First-principles data

Task: estimate the TASK result for monoclinic La$_3$Tl$_3$S$_3$TeSe$_2$ in Cm.
Answer: hole effective mass (harmonic mean over directions) 0.484 m_e

Task: estimate the SG4 result for orthorhombic Cs$_2$KNaOAt$_2$ in Immm (remark: doubtful).
Answer: hole effective mass (harmonic mean over directions) 2.364 m_e

Task: estimate the r²SCAN result for orthorhombic K$_2$PdO$_2$ in Cmc2$_1$.
Answer: hole effective mass (harmonic mean over directions) 2.580 m_e

Q: What does MN15-L give for RbLiSeO4 in F-43m (remark: doubtful)?
A: The hole effective mass (harmonic mean over directions) is 2.662 m_e.

Task: estimate the mBJ result for monoclinic Cd$_2$Be$_4$SOTe$_4$ in C2 (remark: doubtful).
Answer: hole effective mass (harmonic mean over directions) 0.442 m_e

Q: What does r²SCAN-L give for trigonal Cs$_2$LiGaCl$_6$ in P$\bar{3}$m1?
A: The hole effective mass (harmonic mean over directions) is 2.083 m_e.

Task: estimate the GFN1-xTB (tight binding) result for rhombohedral Ti$_2$Si$_5$C$_7$ in R3m.
Answer: hole effective mass (harmonic mean over directions) 1.330 m_e

Task: estimate the LDA result for tetragonal ordered BeMg$_{0.5}$Cd$_{0.5}$Se$_2$ in I$\bar{4}$.
Answer: hole effective mass (harmonic mean over directions) 0.363 m_e

Q: What does HSE06 give for FrRuCl2F4 in P-1 (remark: not the ground state; doubtful)?
A: The hole effective mass (harmonic mean over directions) is 2.159 m_e.

Task: estimate the PBEsol result for rhombohedral B$_4$PAsSb$_2$ in R3m.
Answer: hole effective mass (harmonic mean over directions) 0.236 m_e, Hill-averaged shear modulus G$_H$ 104.9 GPa, E$_{VRH}$ 245.3 GPa, single-crystal elastic constant C11 269.7 GPa and single-crystal elastic constant C12 53.33 GPa

Task: estimate the r²SCAN result for tetragonal CaBeF$_4$ in I4$_1$/a (remark: doubtful).
Answer: hole effective mass (harmonic mean over directions) 6.017 m_e

Task: estimate the r²SCAN result for orthorhombic RbCa$_2$TaO$_5$ in Immm (remark: doubtful).
Answer: hole effective mass (harmonic mean over directions) 2.129 m_e

Q: What does PBEsol give for trigonal Cs$_2$CoS$_2$F in P$\bar{3}$m1?
A: The hole effective mass (harmonic mean over directions) is 2.350 m_e, the Hill-averaged shear modulus G$_H$ is 31.58 GPa, the E$_{VRH}$ is 80.08 GPa, the single-crystal elastic constant C11 is 106.7 GPa and the single-crystal elastic constant C12 is 33.55 GPa.

Task: estimate the PBEsol result for tetragonal Y$_6$ZnGeN$_8$ in P$\bar{4}$2m.
Answer: hole effective mass (harmonic mean over directions) 1.646 m_e, Hill-averaged shear modulus G$_H$ 28.46 GPa, E$_{VRH}$ 79.11 GPa, single-crystal elastic constant C11 145.7 GPa and single-crystal elastic constant C12 106.1 GPa

Q: What does TASK give for orthorhombic MgSiO$_3$ in Ibam?
A: The hole effective mass (harmonic mean over directions) is 2.254 m_e.

Q: What does PBEsol give for SrMgTe2 in R-3m?
A: The hole effective mass (harmonic mean over directions) is 0.290 m_e, the Hill-averaged shear modulus G$_H$ is 23.22 GPa, the E$_{VRH}$ is 58.86 GPa, the single-crystal elastic constant C11 is 69.67 GPa and the single-crystal elastic constant C12 is 26.77 GPa.

Q: What does r²SCAN give for AgZn2AlSe4 in I-42m?
A: The hole effective mass (harmonic mean over directions) is 0.399 m_e.

Task: estimate the r²SCAN result for rhombohedral ordered Sn$_{0.25}$Ge$_{0.125}$Si$_{0.625}$ in R3m (remark: doubtful: the gap is so narrow that the bands may be inverted).
Answer: hole effective mass (harmonic mean over directions) 0.145 m_e

Q: What does r²SCAN give for monoclinic Pt$_2$Cl$_5$F$_3$ in Cm (remark: doubtful)?
A: The hole effective mass (harmonic mean over directions) is 2.280 m_e.

Task: estimate the r²SCAN result for monoclinic KNaYScTe$_4$ in P2/m.
Answer: hole effective mass (harmonic mean over directions) 0.338 m_e, highest zone-center phonon frequency of the computed cell 216.6 cm⁻¹ and formation energy referenced to the P2/m phases of K$_2$YScTe$_4$ and Na$_2$YScTe$_4$ 21.78 meV per atom

Task: estimate the LDA result for orthorhombic Ba$_3$TaN$_3$ in Cmcm.
Answer: hole effective mass (harmonic mean over directions) 0.700 m_e

Q: What does r²SCAN give for rhombohedral ordered In$_{0.5}$Al$_{2.5}$N$_2$As in R3?
A: The hole effective mass (harmonic mean over directions) is 0.612 m_e.

Task: estimate the r²SCAN+D3(BJ)-ATM result for tetragonal CuMgZnAlS$_4$ in I$\bar{4}$.
Answer: hole effective mass (harmonic mean over directions) 1.102 m_e, highest zone-center phonon frequency of the computed cell 434.6 cm⁻¹ and formation energy referenced to the I$\bar{4}$2m phases of CuZn$_2$AlS$_4$ and CuMg$_2$AlS$_4$ 1.533 meV per atom

Q: What does r²SCAN give for trigonal CsLiGeF$_6$ in P312 (remark: doubtful)?
A: The hole effective mass (harmonic mean over directions) is 3.500 m_e.

Q: What does PBEsol+U give for tetragonal CaPbMo$_2$O$_8$ in I$\bar{4}$?
A: The hole effective mass (harmonic mean over directions) is 2.005 m_e.

Q: What does PBEsol give for CsK2Br3 in P-3m1?
A: The hole effective mass (harmonic mean over directions) is 1.391 m_e, the Hill-averaged shear modulus G$_H$ is 7.13 GPa, the E$_{VRH}$ is 18.31 GPa, the single-crystal elastic constant C11 is 22.64 GPa and the single-crystal elastic constant C12 is 7.90 GPa.

Q: What does r²SCAN give for triclinic ordered ZnSn$_{0.5}$Si$_{0.5}$SbP in P1?
A: The hole effective mass (harmonic mean over directions) is 0.179 m_e, the highest zone-center phonon frequency of the computed cell is 436.3 cm⁻¹ and the formation energy referenced to the I$\bar{4}$ phases of Zn$_2$SnSiP$_4$ and Zn$_2$SnSiSb$_4$ is 32.85 meV per atom.

Q: What does LAK give for CsNaZn2Sb2 in P-3m1?
A: The hole effective mass (harmonic mean over directions) is 0.152 m_e.

Q: What does vdW-DF3-opt1 give for monoclinic Ba$_2$Sn$_3$O$_8$ in C2/m?
A: The hole effective mass (harmonic mean over directions) is 2.160 m_e.

Task: estimate the HSE06 result for ScInO3 in Pna21 (remark: doubtful).
Answer: hole effective mass (harmonic mean over directions) 1.959 m_e

Q: What does r²SCAN give for triclinic ordered Mg$_{0.5}$Cd$_{0.5}$Se$_{0.75}$S$_{0.25}$ in P1?
A: The hole effective mass (harmonic mean over directions) is 0.547 m_e, the highest zone-center phonon frequency of the computed cell is 344.3 cm⁻¹ and the formation energy referenced to the Pc phases of MgCdSe$_2$ and MgCdS$_2$ is -4.810 meV per atom.

Task: estimate the r²SCAN result for trigonal RbSnInCl$_6$ in P312 (remark: doubtful).
Answer: hole effective mass (harmonic mean over directions) 7.101 m_e